compound & symmetry & system & method & average lattice thermal conductivity at room temperature from the Boltzmann transport equation with r2SCAN [W m⁻¹ K⁻¹] & minimum principal component of κ_ph(300 K) from the BTE at the r²SCAN level [W m⁻¹ K⁻¹] & κ_ph anisotropy ratio (max/min, 300 K, r2SCAN-BTE) & average relative linewidth ⟨Γ/ω⟩ at room temperature from the r2SCAN phonon Boltzmann equation [%] & fractional contribution of intermode tunnelling to κ_ph at room temperature from the phonon Boltzmann equation in r2SCAN [%] \\
\hline
PdAg2O2 & Immm & temperature: 300 & Boltzmann equation in r2SCAN+rVV10 & 4.70 & 0.88 & 10.03 & 5.71 & 5.12 \\
Bi2Mg2Ba & Pnma & temperature: 300 & Boltzmann equation in r2SCAN+rVV10 & 1.19 & 0.83 & 2.10 & 1.41 & 7.31 \\